Simulation summary

r2SCAN meta-GGA predicts that CdBaPF in P4/nmm has a calculated smallest valence-to-conduction band gap at the same k-point of 1.450 eV. HSE06+BSE predicts that Kr in Fm-3m (at a pressure of 8 GPa) has a BSE refractive index at 589 nm of 1.762. Experiment gives Kr (solid, Fm-3m) at ambient pressure a refractive index of 1.346 (at 546.1 nm, solid at the triple point).